[MACE-MPA-0 (machine-learned potential)] O9 Pb3 Ti2 Zr1 (space group #99), +1.6% uniaxial strain along [001]: E_strain = 0.294 meV atom⁻¹, uniaxial normal stress (compression negative) = 0.409 GPa
[PBEsol] Ga1 In3 N4 (space group #6): mean distance between the gallium site and the 4 closest atoms = 1.992 Å
[r2SCAN] Al3 As2 In1 P2 (space group #25): a-axis lattice constant = 4.005 Å, length of lattice vector b = 4.018 Å, c = 11.37 Å, density = 3.699 g cm⁻³, mean nearest-neighbour distance = 2.427 Å, shortest Al–X distance (X in the first shell) = 2.387 Å
[r²SCAN+D3(BJ)] S1 Sn2 Te3 (space group #8), +1.5% biaxial strain in the (010) plane: volume = 30.6 Å³/atom
[PBEsol+SOC] tetragonal LaOF (remark: doubtful: the cell is unstable against strain in DFT): c11 = 140.9 GPa, c12 = 23.75 GPa, c13 = 71.39 GPa, c33 = 176.1 GPa, c44 = -8.44 GPa
[PBE] S1 Se2 Sn3 (space group #63) (remark: doubtful: the gap is so narrow that the bands may be crossed or inverted): computed band gap Eg = 0.12 eV
[PW91] Fe1 W1 Zn2 (space group #123), on the lattice of CrFeZn2: net magnetization = 0.49 μ_B/atom
[PET-OMAD-S+D3(BJ) (machine-learned potential)] Au1 K1 S3 Zr1 (space group #63): lowest Γ-point phonon frequency excluding acoustic modes (imaginary reported as negative) = -25.03 cm-1
[PBE+rVV10L] zinc blende SiGe, +2.4% biaxial strain in the (110) plane, other dimensions held: lowest Γ-point phonon frequency excluding acoustic modes (imaginary reported as negative) = 377.5 cm-1
[PET-OMat-S (machine-learned potential)] Co1 Cu5 Ni4 (space group #187): volume = 11.2 Å³/atom
[HSE03] Cr3 Hf4 N7 (space group #12): net magnetization = 0.57 μ_B/atom
[r2SCAN] Al3 As2 Sb1 (space group #119), +1.5% uniaxial strain along [001]: directionally averaged hole effective mass (harmonic mean) = 0.238 mₑ, E_strain = 1.272 meV atom⁻¹, uniaxial normal stress (compression negative) = 1.107 GPa
[PBE] Pb2 Se3 Sn1 (space group #139): volume = 29.2 Å³/atom
[PBEsol] Al2NP (space group P3m1), +2% biaxial strain in the (0001) plane, other dimensions held: E_strain = 9.483 meV atom⁻¹, mean in-plane stress (negative in compression) = 4.929 GPa
[r2SCAN] beta-Si3N4 (space group #176): computed band gap Eg = 4.99 eV; vs expt.: Si3N4 (amorphous): band gap = 5.0 eV (approximate value)
[GLLB-SC] In1 Sb1 Se2 Te1, two-dimensional crystal, on the lattice of BiSbSe2Te: computed smallest direct gap = 1.699 eV
[PBE] cubic perovskite CaHfO3 (space group #221): computed smallest direct gap = 4.055 eV
[optB88-vdW] kyanite (Al2SiO5): computed band gap Eg = 5.37 eV; vs expt.: band gap = 9.4 eV (kyanite, 300 K, normal-incidence specular reflectance)
[PBE] Ba1 Ca1 Mg2 Zn2 (space group #38): a-axis lattice constant = 9.705 Å, length of lattice vector b = 6.236 Å, c = 10.54 Å, density = 3.716 g cm⁻³, mean nearest-neighbour distance = 3.080 Å, shortest Mg–X distance (X in the first shell) = 2.885 Å
[PBEsol] Ga (space group Cmce), +1% biaxial strain in the (100) plane, other dimensions held (remark: doubtful: the k-mesh, or the interpolation on it, may be too coarse): E_strain = 1.697 meV atom⁻¹, mean in-plane stress (negative in compression) = 1.362 GPa
[SevenNet-0 (machine-learned potential)] monoclinic InGaO3 (space group #12): formation energy = -1.76 eV/atom
[PBEsol] CoPdSi2 (space group P21), +1.5% uniaxial strain along [010]: volume = 12.2 Å³/atom
[PBEsol] Nb1 O4 V1 (space group #109), -3% uniaxial strain along [001]: volume = 10.6 Å³/atom
[PET-OMat-S (machine-learned potential)] Ir1 Ni2 Pt1 Si4 (space group #6): formation energy = -0.59 eV/atom